First-principles data

HSE06-D3(BJ)//r2SCAN+rVV10 predicts that the reaction Al* + 3 F* + HBr(g) → Al vacancy + AlF2Br(g) + HF(g) at a top Al atom (originally bonded to 5 F) on α-AlF3(11-20) (1.39 nm² cell) (remark: r2SCAN+rVV10 missed its lab check on which materials etch) has an overall reaction energy per atom removed of 4.05 eV.